DFT results

Crystal; Space group; System; Method; Mg Bader charge q (ground state) [e]
wurtzite GaN; P63mc; Mg on Ga's site next to Sc on Ga's site, charge -1, atom: Mg with 4 N at 2.03 Å, part of the defect; DFT-r2SCAN; 1.62